Sc2Co (100) [I4/mcm, no. 140], without spin polarization
functional: DFT (PBE)
E_surf: 1.2 J/m²

MnFeCo4Ge2 [R-3m, no. 166]
functional: DFT (r2SCAN)
maximum on-site magnetic moment: 3.31 μB
magnetisation μ0M: 1.39 T
magnitude of the spin polarisation P at the Fermi energy: 100 %
energy of the lowest non-ferromagnetic order relative to the ferromagnetic state: 181 meV per magnetic atom